Calculated properties

* Si2GeO6 [C222, #21], +0.75% biaxial strain in the (001) plane: vdW-DF2 (remark: doubtful) hole eff. mass (directional harmonic avg.) 2.748 m0
* Ge2SbScTe5 [P3m1, #156]: rev-vdW-DF2 hole eff. mass (directional harmonic avg.) 0.121 m0